DFT results

Pd3Zn4 in #166
functional: r2SCAN
orbital-resolved DOS at EF for Pd 4d (eV⁻¹ per Pd atom): 0.19
orbital-resolved DOS at EF for Zn 3d (eV⁻¹ per Zn atom): 0.009

CaMgP in #139
functional: r2SCAN
color coordinate L*: 69
CIELAB a* (+ red, − green): 0.00
colour coordinate b*: 3
C*ab: 3

AgIrTe2 in #166
functional: r2SCAN+rVV10
elastic constant C11: 118 GPa
elastic constant C12: 44.2 GPa
elastic constant C13: 49.9 GPa
elastic constant C33: 194 GPa
elastic constant C44: 3.5 GPa
elastic constant C14: 0.0 GPa

MgHfRuRh in F-43m
functional: r2SCAN
elastic shear modulus: 80.1 GPa
tensile modulus: 208 GPa
Poisson coefficient: 0.30
crystal density: 10.7 g cm⁻³
bulk modulus of elasticity: 171 GPa
universal anisotropy index A^U: 0.02

BaNb2N4 in #9
functional: r2SCAN
elastic constant C11: 80.0 GPa
elastic constant C12: 35.6 GPa
elastic constant C13: 54.0 GPa
elastic constant C22: 41.1 GPa
elastic constant C23: 17.9 GPa
elastic constant C33: 57.1 GPa

PtTi3N2 in #194
functional: r2SCAN
reflectance trough wavelength: 510 nm
reflectance at the dip: 53 %

Ca2RhAu3Ge4 in #115
functional: r2SCAN
450 nm reflectance: 43 %
550 nm reflectance: 49 %
633 nm reflectance: 61 %
650 nm reflectance: 63 %

Sc6ReO12 in #148
functional: r2SCAN
n(Sc 3d) per atom summed over filled states: 1.2
barycentre of the filled part of the Sc 3d band referenced to the valence band edge Ev: -4.42 eV
n(Re 5d) per atom summed over filled states: 4.0
barycentre of the filled part of the Re 5d band referenced to the valence band edge Ev: -6.05 eV
n(O 2p) per atom summed over filled states: 4.9
barycentre of the filled part of the O 2p band referenced to the valence band edge Ev: -4.06 eV

ScRh2In in #225
functional: r2SCAN
elastic shear modulus: 81.0 GPa
tensile modulus: 209 GPa
Poisson coefficient: 0.29
crystal density: 9.30 g cm⁻³
bulk modulus of elasticity: 166 GPa
universal anisotropy index A^U: 0.07

Sr2CdAsP in Cmc21
functional: HSE06
computed smallest valence-to-conduction band separation at the same k-point: 1.48 eV
computed band gap with SOC: 1.46 eV

Ba3Pd7Al2 in #166
functional: r2SCAN
electric field gradient (EFG) Vzz at aluminum nuclei: -2.76 ×10²¹ V/m²
Al-site field-gradient asymmetry parameter: 0.00
magnitude of the Al quadrupole coupling constant: 9.78 MHz
highest-frequency Al NQR line: 2.93 MHz

K2LiInP2 in #72
functional: r2SCAN+rVV10
formation energy relative to the convex hull: 19 meV per atom
cohesive energy per atom: 2.85 eV atom⁻¹
crystal density: 2.93 g cm⁻³